tetragonal K3IrO4 [I4/mmm, no. 139], iridium-193 Mössbauer spectra; DFT-r2SCAN; isomer shift against Ir metal (Ir): 2.85 mm/s
CrFeIr2 [P4/mmm], 193Ir Mössbauer spectrum; DFT-r2SCAN; isomer shift against Ir metal (Ir): 0.84 mm/s
Sr3Ir2Zn3 [Cmcm], 193Ir Mössbauer spectrum; DFT-r2SCAN; isomer shift against Ir metal (Ir): 1.21 mm/s
monoclinic La4Ir2Sn3Ge2 [C2/m, no. 12], iridium-193 Mössbauer spectra; DFT-r2SCAN; isomer shift against Ir metal (Ir): 0.04 mm/s
La6IrPd2 [P21/c], 193Ir Mössbauer spectrum; DFT-r2SCAN; isomer shift against Ir metal (Ir): 3.95 mm/s
trigonal K2LiIrH6 [P-3m1, no. 164], iridium-193 Mössbauer spectra; DFT-r2SCAN; isomer shift against Ir metal (Ir): 0.22 mm/s
RhIr2Al3 [P4/mmm], 193Ir Mössbauer spectrum; DFT-r2SCAN; isomer shift against Ir metal (Ir): -0.51 mm/s
Ti2IrPd [P4/mmm], 193Ir Mössbauer spectrum; DFT-r2SCAN; isomer shift against Ir metal (Ir): 1.54 mm/s